Calculated properties

1. Cr3MnAl2 (P4mm): r2SCAN formation energy -0.15 eV per atom